Simulation summary

We ran r2SCAN on TlBiSe2 (R-3m) (gap: HSE06, wavelength: 589, thickness: 500) and found that its calculated E<sub>P</sub> at the smallest direct gap is 0.87 eV.
We ran r2SCAN on cesium hexafluoroantimonate (R-3) (gap: HSE06, wavelength: 589, thickness: 500) and found that its calculated E<sub>P</sub> at the smallest direct gap is 0.00 eV.
We ran r2SCAN on Sb12B2O21 (P1) and found that its calculated E<sub>P</sub> at the smallest direct gap is 0.31 eV.
When rhombohedral mercury titanate (R3c) is calculated with r2SCAN, the calculated E<sub>P</sub> at the smallest direct gap is 0.14 eV.
We ran r²SCAN+rVV10 on Sn<sub>2</sub>InCl<sub>5</sub> (P2<sub>1</sub>/c) (gap: HSE06, wavelength: 589, thickness: 500) and found that its calculated E<sub>P</sub> at the smallest direct gap is 0.00 eV.
We ran r2SCAN on MgIn2Se4 (P-1) (gap: HSE06, wavelength: 1550, thickness: 500) and found that its calculated E<sub>P</sub> at the smallest direct gap is 1.35 eV.
We ran r2SCAN on Ni<sub>3</sub>Ta<sub>2</sub>S<sub>8</sub> (Pbam) and found that its calculated E<sub>P</sub> at the smallest direct gap is 0.85 eV.
We ran r²SCAN+rVV10 on LiB<sub>5</sub>C (P2<sub>1</sub>2<sub>1</sub>2<sub>1</sub>) and found that its calculated E<sub>P</sub> at the smallest direct gap is 0.00 eV.
When CaSbI<sub>2</sub> (P-3m1) is calculated with r2SCAN, the calculated E<sub>P</sub> at the smallest direct gap is 0.11 eV.
When MgKP (P4/nmm) is calculated with r²SCAN+rVV10, the calculated E<sub>P</sub> at the smallest direct gap is 5.63 eV.
We ran r²SCAN+rVV10 on LuLi<sub>3</sub>F<sub>6</sub> (R3) (gap: HSE06, wavelength: 589, thickness: 500) and found that its calculated E<sub>P</sub> at the smallest direct gap is 0.29 eV.
When niobium oxide dibromide (C2) is calculated with r²SCAN+D4, the calculated E<sub>P</sub> at the smallest direct gap is 0.00 eV.
We ran r2SCAN on SnNaN (P6<sub>3</sub>mc) and found that its calculated E<sub>P</sub> at the smallest direct gap is 2.54 eV and its calculated optical absorption edge minus bandgap is 0.43 eV.
When Hg2SnF4 (I4/m) is calculated with r²SCAN+rVV10, the calculated E<sub>P</sub> at the smallest direct gap is 0.25 eV.
When InBa<sub>2</sub>O<sub>3</sub>Cl (P4/nmm) is calculated with r2SCAN, the calculated E<sub>P</sub> at the smallest direct gap is 2.23 eV.
When PtSrS (Pnma) (gap: HSE06, wavelength: 589, thickness: 500) is calculated with r²SCAN+rVV10, the calculated E<sub>P</sub> at the smallest direct gap is 1.50 eV.
We ran r2SCAN on BeBa<sub>3</sub>O<sub>3</sub>Te (P6<sub>3</sub>/mmc) and found that its calculated E<sub>P</sub> at the smallest direct gap is 0.00 eV.
We ran r²SCAN+rVV10 on tritin octafluoride (P2<sub>1</sub>/c) and found that its calculated E<sub>P</sub> at the smallest direct gap is 0.00 eV.
When InSiSe3 (R-3) is calculated with r²SCAN+rVV10, the calculated E<sub>P</sub> at the smallest direct gap is 0.00 eV and the calculated optical absorption edge minus bandgap is 0.70 eV.
We ran r2SCAN on BiRb<sub>2</sub>H (Pnma) and found that its calculated E<sub>P</sub> at the smallest direct gap is 0.00 eV and its calculated optical absorption edge minus bandgap is 0.19 eV.
When LiCuIn2O4 (P-3m1) is calculated with r2SCAN, the calculated E<sub>P</sub> at the smallest direct gap is 0.00 eV.
We ran r²SCAN+rVV10 on KBr<sub>2</sub>Cl (P2/m) (gap: HSE06, wavelength: 589, thickness: 500) and found that its calculated E<sub>P</sub> at the smallest direct gap is 0.00 eV.
When Cs<sub>2</sub>SiAs<sub>2</sub> (Ibam) is calculated with r²SCAN+rVV10, the calculated E<sub>P</sub> at the smallest direct gap is 1.38 eV.
We ran r2SCAN on CdMgSi<sub>2</sub>Se<sub>6</sub> (C2) and found that its calculated E<sub>P</sub> at the smallest direct gap is 2.81 eV.
We ran r²SCAN+rVV10 on Sn2OF2 (C2/m) and found that its calculated E<sub>P</sub> at the smallest direct gap is 2.72 eV.
When rhombohedral germanium selenide is calculated with r²SCAN+rVV10, the calculated E<sub>P</sub> at the smallest direct gap is 1.20 eV.
When Li4Mg2CS2 (P-3m1) is calculated with r²SCAN+rVV10, the calculated E<sub>P</sub> at the smallest direct gap is 5.35 eV.
We ran r²SCAN+rVV10 on Tc<sub>3</sub>O<sub>8</sub>F<sub>5</sub> (P-1) and found that its calculated E<sub>P</sub> at the smallest direct gap is 0.01 eV.
We ran r²SCAN+rVV10 on TaSe<sub>2</sub>Br<sub>2</sub> (C2/m) and found that its calculated E<sub>P</sub> at the smallest direct gap is 0.05 eV.
We ran r²SCAN+rVV10 on Li4CaSn4Te7 (P21/m) and found that its calculated E<sub>P</sub> at the smallest direct gap is 0.28 eV.
When ZnNa<sub>4</sub>PCl<sub>3</sub> (P4/nmm) is calculated with r²SCAN+rVV10, the calculated E<sub>P</sub> at the smallest direct gap is 0.00 eV.
When NbMg<sub>2</sub>N<sub>3</sub> (C2/m) is calculated with r2SCAN, the calculated E<sub>P</sub> at the smallest direct gap is 0.00 eV.